Simulation summary

Q: What does DFT (r2SCAN) give for the (010) surface plane of orthorhombic Nb₂MgO₄ in Pbcm (outermost layer half a plane of Mg, subsurface 2 O)?
A: The work function is 3.02 eV.

Q: What does DFT (r2SCAN) give for the (10-11) surface plane of trigonal Ni₇Co₂ in P-31m (outermost layer CoNi₂, subsurface 3 Ni)?
A: The surface energy is 2.62 J/m2.